Compound	Space group	Theory	Remark	Calculated VBM–CBM gap [eV]
InMg2SbO6	R3, rhombohedral	HSE06	-	4.07
Al3CuNd4O12	P-1, triclinic	HSE06	4f levels left out	2.82